DFT results

MACE-MPA-0 (machine-learned potential) gives ordered Hf₀.₅Ti₀.₅VGe (Cmcm, No. 63) a formation energy from the elements of -0.57 eV/atom. SevenNet-0 (machine-learned potential) predicts that ordered Ta₀.₆Nb₀.₄C (Immm, No. 71) has a formation energy from the elements of -0.60 eV/atom.